Calculations on a neutral Ge vacancy in Ge3N4 in I-43d (28-atom cell, Ge-rich) with SevenNet-0 (machine-learned potential) yield a formation energy E_f of 8.3 eV. With PET-OMat-S (machine-learned potential), we obtain for a neutral Pd monovacancy in half-Heusler HfPdSn (relative to the pure elements, supercell of 24 atoms) a formation energy E_f of 2.8 eV. With SevenNet-l3i5 (machine-learned potential), we obtain for a neutral Al-on-Co antisite in CoAl in R-3m (32-atom cell, Co-rich) a formation energy E_f of 0.9 eV. With PBEsol, we obtain for neutral antisite Te on the Se sublattice (site 1 of 2) in a sheet of Ga6Se3Te2S (relative to the pure elements, supercell of 36 atoms) a formation energy E_f of 0.5 eV. Calculations on a neutral C-on-W antisite in WSiC2 in R3m (28-atom cell, from the pure elements) with LDA (remark: doubtful: it includes the strain energy of another functional's geometry) yield a formation energy E_f of 2.4 eV. With PW91, we obtain for a neutral O vacancy (site 7 of 8) in ZrTi3O8 in Pm (24-atom cell, from the pure elements) (remark: doubtful: it includes the strain energy of another functional's geometry) a formation energy E_f of 5.9 eV. With LDA, we obtain for neutral antisite Se on the S sublattice in hexagonal InGaSSe in P-6m2, #187 (relative to the pure elements, supercell of 32 atoms) (remark: doubtful: it includes the strain energy of another functional's geometry) a formation energy E_f of 0.2 eV. With PET-MAD-S 1.6 (machine-learned potential), we obtain for neutral antisite Ga on the Al sublattice in orthorhombic GaAlPN in Pmm2, #25 (relative to the pure elements, supercell of 32 atoms) a formation energy E_f of 1.1 eV. Calculations on a neutral Sb monovacancy (site 2 of 5) in monoclinic gallium aluminum antimonide Ga2Al3Sb5 in Cm, #8 (relative to the pure elements, supercell of 30 atoms) with PET-OMAD-S+D3(BJ) (machine-learned potential) yield a formation energy E_f of 3.1 eV. With PET-OMAD-S (machine-learned potential), we obtain for a neutral Ba vacancy in BaPtP in P213 (24-atom cell, from the pure elements) a formation energy E_f of 2.8 eV. Calculations on a neutral Pd-on-Y antisite in Y3Pd4 in R-3 (28-atom cell, Y-rich) with r2SCAN yield a formation energy E_f of 3.3 eV. Calculations on a neutral W vacancy in TiW in P21/m (32-atom cell, Ti-rich) with r2SCAN yield a formation energy E_f of 3.2 eV. Calculations on a neutral Li monovacancy in rock-salt LiF (lithium-rich, 32 atoms/cell) with PET-OMat-S (machine-learned potential) yield a formation energy E_f of 6.2 eV. With MACE-MPA-0+D3(BJ) (machine-learned potential), we obtain for a neutral Al vacancy (site 3 of 5) in Al5P4As in R3m (70-atom cell, from the pure elements) a formation energy E_f of 3.6 eV. Calculations on a neutral native Cl interstitial in orthorhombic sodium cadmium chloride Na2CdCl4 in Pbam, #55 (relative to the pure elements, supercell of 28 atoms) with PBEsol yield a formation energy E_f of 1.2 eV. With PET-OMAD-S (machine-learned potential), we obtain for a neutral Nb monovacancy in orthorhombic Ba2CaPbNb4O12 in Fmmm, #69 (relative to the pure elements, supercell of 40 atoms) a formation energy E_f of 1.6 eV. With PET-OMat-S (machine-learned potential), we obtain for neutral antisite Sc on the In sublattice in rhombohedral indium scandium oxide InScO3 in R32, #155 (relative to the pure elements, supercell of 40 atoms) a formation energy E_f of -4.9 eV. Calculations on neutral antisite Cd on the Hg sublattice in rhombohedral cadmium mercury selenide CdHgSe2 in R3m, #160 (relative to the pure elements, supercell of 28 atoms) with PET-MAD-S 1.6 (machine-learned potential) yield a formation energy E_f of -1.0 eV. With r2SCAN, we obtain for a neutral Au vacancy (site 1 of 2) in Au3In in Pmmn (32-atom cell, Au-rich) (remark: doubtful: it includes the strain energy of another functional's geometry) a formation energy E_f of 0.1 eV. With PBEsol, we obtain for a neutral interstitial Ar atom in hexagonal intermetallic ThCu2 in P6/mmm, #191 (copper-rich, 36 atoms/cell) a formation energy E_f of 5.5 eV. With PBE+D3, we obtain for a neutral In monovacancy (site 4 of 4) in trigonal In2GaAs2Sb in P3m1, #156 (relative to the pure elements, supercell of 36 atoms) (remark: doubtful: it includes the strain energy of another functional's geometry) a formation energy E_f of 1.0 eV. Calculations on a neutral interstitial B atom in cubic indium carbide InC in Fm-3m, #225 (indium-rich, 32 atoms/cell) with r2SCAN yield a formation energy E_f of -0.3 eV. Calculations on a neutral Ti vacancy in TiVO4 in Cmmm (24-atom cell, from the pure elements) with PBEsol yield a formation energy E_f of 7.9 eV. With PBE, we obtain for a neutral Au monovacancy in trigonal MgAu2SiO4 in P-3m1, #164 (relative to the pure elements, supercell of 32 atoms) a formation energy E_f of 0.6 eV. Calculations on a neutral Ti-on-Ir antisite in TiIrO4 in Cmmm (24-atom cell, from the pure elements) with PBEsol yield a formation energy E_f of -6.7 eV. With rVV10, we obtain for a neutral C monovacancy in orthorhombic SiC in Imm2, #44 (Si-rich chemical potentials, 32 atoms per supercell, biaxial ε_∥ = +2.25% in (110)) (remark: doubtful: it includes the strain energy of another functional's geometry) a formation energy E_f of 3.9 eV. Calculations on a neutral Sn vacancy in alpha-Sn in Fd-3m, #227 (relative to the pure elements, supercell of 32 atoms) with PBE+U (remark: doubtful: it includes the strain energy of another functional's geometry) yield a formation energy E_f of 1.9 eV. In experiments on Sn (I41/amd), the vacancy formation energy is 0.51 eV (single-vacancy assignment uncertain). Calculations on neutral antisite Si on the Ti sublattice (next to 8 Si and 4 V) in orthorhombic titanium tantalum vanadium silicide Ti2TaVSi4 in Pmm2, #25 (relative to the pure elements, supercell of 32 atoms) with PBE yield a formation energy E_f of 2.0 eV. Calculations on a neutral C monovacancy in orthorhombic Zr4CN3 in Pmmm, #47 (relative to the pure elements, supercell of 32 atoms) with r2SCAN yield a formation energy E_f of 2.1 eV. With PET-OMAD-S (machine-learned potential), we obtain for a neutral S vacancy (next to 3 Co and 1 Nb) in NbCo2SbS2 in Pmn21 (24-atom cell, from the pure elements) a formation energy E_f of 2.9 eV. With PBE, we obtain for a neutral native Si interstitial in triclinic Ge3Si in P-1, #2 (germanium-rich, 32 atoms/cell) a formation energy E_f of 3.1 eV. Calculations on a neutral native O interstitial in rosiaite-type SrSb2O6 (relative to the pure elements, supercell of 27 atoms) with PBE yield a formation energy E_f of 1.6 eV.